1. amorphous In-Ga-O with In:Ga = 1:1, O atom (bonded to 3 In and 1 Ga; to 2 In and 1 Ga without the defect; 2.46 Å from the defect) at an O vacancy holding one H (charge -1; as H on metal; the missing O was bonded to 3 In and 1 Ga; nearest metals Ga at 1.7 Å, In at 2.0 Å, In at 2.4 Å, In at 2.7 Å and In at 2.9 Å): r2SCAN (remark: not checked against measurements; a learned potential made the glass; the structure isn't a minimum in HSE06; it may ionize in a larger cell; metals trap two of the electrons, and in HSE06 such forms are almost never as stable as charge +1; without the cell's charged background, about 0.2 eV higher per unit of positive charge; with the core hole its sign may differ) O 1s binding energy shift without final-state effects, relative to the O average in the defect-free film -0.03 eV, O 1s binding energy shift without final-state effects, relative to the same atom in the absence of the defect 0.13 eV
2. amorphous Ga-Zn oxide (Ga:Zn = 1:2), O atom (bonded to 2 Ga and 1 Zn; 2.56 Å from the defect) at interstitial H (charge -1; as H on metal; nearest metals Zn at 1.6 Å, Ga at 2.9 Å, Zn at 3.0 Å, Zn at 3.2 Å and Ga at 3.4 Å): r2SCAN (remark: not checked against measurements; a learned potential made the glass; usually not the lowest form at this charge; without the cell's charged background, about 0.2 eV higher per unit of positive charge; with the core hole its sign may differ) O 1s binding energy shift without final-state effects, relative to the O average in the defect-free film -0.06 eV, O 1s binding energy shift without final-state effects, relative to the same atom in the absence of the defect -0.19 eV